Calculated properties

Q: What does HSE06 give for AlTiZr2 in Fm-3m (remark: doubtful)?
A: The volume per atom is 20 Å³ per atom.

Q: What does BEEF-vdW give for V5Pb in Cmmm?
A: The volume per atom is 15 Å³ per atom.